DFT results

tetragonal NaTaO3 / DFT (PBEsol) / D_calc: 7.012 g cm⁻³ / average nearest-neighbor distance: 2.086 Å / unit-cell parameter a: 5.491 Å / lattice constant c: 3.958 Å / shortest interatomic distance involving Ta: 1.979 Å; vs measured: a = 5.508, c = 3.882 Å (tetragonal perovskite, powder, sol-gel, 50 nm crystallites, X-ray diffraction); NaTaO3 (Pnma): density 7.127 g/cm³ (single crystal)
AlAg3Cu4 [Pmm2, No. 25] / DFT (PBEsol) / D_calc: 9.104 g cm⁻³ / average nearest-neighbor distance: 2.630 Å / unit-cell parameter a: 3.757 Å / lattice parameter b: 3.848 Å / lattice constant c: 7.631 Å / ⟨dNN⟩ (Al site, 12-fold coordination): 2.703 Å
C10H6Al2F4N4 [C2/m, No. 12] / HSE06+D3 / D_calc: 1.653 g cm⁻³ / average nearest-neighbor distance: 1.284 Å / unit-cell parameter a: 11.26 Å / lattice parameter b: 9.643 Å / lattice constant c: 5.837 Å / conventional unit cell angle β: 98.34 deg
K2PbZn2S4 [C2/m, No. 12] / hybrid DFT (HSE06) / D_calc: 3.943 g cm⁻³ / average nearest-neighbor distance: 2.612 Å / unit-cell parameter a: 15.75 Å / lattice parameter b: 4.016 Å / lattice constant c: 7.827 Å / conventional unit cell angle β: 112.2 deg
AlNF [C2/m] / rVV10 / D_calc: 1.532 g cm⁻³ / average nearest-neighbor distance: 1.658 Å / unit-cell parameter a: 4.983 Å / conventional unit cell angle β: 97.31 deg / ⟨dNN⟩ (Al site, 5-fold coordination): 2.645 Å
Nb3Pt2 [I4/mmm, No. 139] / DFT (r2SCAN) / D_calc: 13.02 g cm⁻³ / average nearest-neighbor distance: 2.750 Å / unit-cell parameter a: 3.358 Å / lattice constant c: 15.13 Å / ⟨dNN⟩ (Pt site, 14-fold coordination): 2.980 Å
NbZrW2C4 [P-1] / DFT (r2SCAN) / D_calc: 11.20 g cm⁻³ / average nearest-neighbor distance: 2.207 Å / unit-cell parameter a: 6.311 Å / lattice parameter b: 6.311 Å / lattice constant c: 6.311 Å
Ag8In3Sb [R3m] / DFT (r2SCAN) / D_calc: 9.098 g cm⁻³ / average nearest-neighbor distance: 2.929 Å / ⟨dNN⟩ (Sb site, 16-fold coordination): 3.300 Å
AgTaI6 [C2/m] / HSE06+D3 / D_calc: 5.610 g cm⁻³ / average nearest-neighbor distance: 2.767 Å / unit-cell parameter a: 7.388 Å / lattice parameter b: 12.52 Å / lattice constant c: 7.247 Å / conventional unit cell angle β: 112.0 deg
TiSiC2 [P63mc, No. 186] / DFT (PBEsol) / D_calc: 3.583 g cm⁻³ / average nearest-neighbor distance: 1.929 Å / unit-cell parameter a: 3.170 Å / lattice constant c: 10.65 Å / ⟨dNN⟩ (Ti site, 4-fold coordination): 2.010 Å
cubic ZnO2, +1% uniaxial strain along [110] / DFT (r2SCAN) / D_calc: 5.537 g cm⁻³ / average nearest-neighbor distance: 1.694 Å / distance from zinc to the closest atom in its first coordination shell: 2.093 Å / longest Zn–X distance (X = first-shell neighbor): 2.111 Å / average Poisson strain: -0.311 %; vs measured: unstrained ZnO2 (Pa-3): density 5.5 g/cm³ (298 K)
Hf3Co2Ti2Si5 [Pmm2, No. 25] / DFT (r2SCAN) / D_calc: 7.144 g cm⁻³ / average nearest-neighbor distance: 2.410 Å / unit-cell parameter a: 3.889 Å / lattice parameter b: 8.090 Å / lattice constant c: 6.571 Å / ⟨dNN⟩ (Ti site, 8-fold coordination): 2.764 Å
FePt4Pd3 [I4/mmm] / DFT (PBEsol) / D_calc: 16.58 g cm⁻³ / average nearest-neighbor distance: 2.701 Å / unit-cell parameter a: 3.868 Å / lattice constant c: 15.47 Å / ⟨dNN⟩ (Fe site, 12-fold coordination): 2.705 Å
Hg2Sn2S3Te [P4mm, No. 99] / DFT (r2SCAN) / D_calc: 7.109 g cm⁻³ / average nearest-neighbor distance: 2.754 Å / unit-cell parameter a: 4.048 Å / lattice constant c: 12.29 Å / average Sn-site bond length (first coordination sphere): 2.850 Å
C6H4ClAs3 [P-1, No. 2] / rVV10 / D_calc: 2.682 g cm⁻³ / average nearest-neighbor distance: 1.364 Å / unit-cell parameter a: 7.155 Å / lattice parameter b: 7.969 Å / lattice constant c: 8.577 Å / average As-site bond length (first coordination sphere): 1.966 Å
Pb2FeMoO6 [I4/m, No. 87] / DFT (r2SCAN) / D_calc: 8.766 g cm⁻³ / average nearest-neighbor distance: 2.097 Å / unit-cell parameter a: 5.597 Å / lattice constant c: 8.009 Å / ⟨dNN⟩ (Pb site, 12-fold coordination): 2.814 Å